1. LaRuGe (P4/nmm): PBEsol computed band-gap energy 0.00 eV
2. Zr-Au-Ga compound Zr2AuGa (Pmmm): HISS+SOC computed band-gap energy 0.00 eV
3. NiAs-type SnCu, under biaxial strain of -2.4% in the (10-10) plane: TM computed band-gap energy 0.00 eV
4. CsKSe (cesium potassium selenide) (R-3m): HSE06 computed band-gap energy 2.77 eV